DFT results

ZnO, Br on the O site (BrO), charge +1, no free-carrier scattering, 1e20 defects/cm³; HSE06 (partly with r2SCAN force constants) + T-matrix and Boltzmann transport (remark: the same calculation in r2SCAN missed its lab check on dopants that give free carriers; the defect's scattering is probably a little low); mean phonon-defect scattering rate from the force-constant change alone (1.5 THz) 1.5 ns⁻¹; mean phonon-defect scattering rate from the force-constant change alone (2 THz) 13 ns⁻¹; mean phonon-defect scattering rate from the force-constant change alone (3 THz) 61 ns⁻¹; mean phonon-defect scattering rate from the force-constant change alone (4 THz) 59 ns⁻¹